Simulation summary

- hydroxylated anatase TiO₂ (001) facet with 4.7 singly coordinated OH groups per nm², surface Ti atom (bonded to 4 O, and to O of the adsorbate; 1.5 Å below the adsorbate-free surface's top heavy atom) beside the adsorbed product of the step OH* + MeOH → OMe* + H2O, coverage 0.78 per nm²: PBEsol ΔSCF on r2SCAN+rVV10 geometries (remark: the real surface's full reconstruction is left out; its calibration, in a metal, may not carry over; the product may have lower forms; less sure for a transition metal in a compound) Ti 2p3/2 BE (vs. E_vac of the adsorbate-free surface, one-point calibration to experiment) 462.77 eV
- pristine (-111) facet of m-HfO₂, Ti atom (in C9H21O3Ti; bonded to 3 O, and to 2 O of the surface) of the adsorbed product of the step Ti(OiPr)4 → Ti(OiPr)3* + OiPr*, coverage 0.76 per nm²: r2SCAN ΔSCF on r2SCAN+rVV10 geometries (remark: its lab check passed, but had no case like this; its calibration, in a metal, may not carry over; the product may have lower forms; less sure, as electrons probably drifted into a level that the hole pulls down; less sure for a transition metal in a compound) Ti 2p3/2 BE (vs. E_vac of the adsorbate-free surface, one-point calibration to experiment) 462.83 eV
- clean AlN(10-10), Ti atom (in Cl3Ti; bonded to 3 Cl, and to 2 N of the surface) of the adsorbed product of the step TiCl4 → TiCl3* + Cl*, coverage 1.08 per nm²: HSE06 ΔSCF on r2SCAN+rVV10 geometries (remark: its lab check passed, but had no case like this; its calibration, in a metal, may not carry over; the product may have lower forms; less sure, as electrons probably drifted into a level that the hole pulls down; less sure for a transition metal in a compound) Ti 2p3/2 BE (vs. E_vac of the adsorbate-free surface, one-point calibration to experiment) 461.66 eV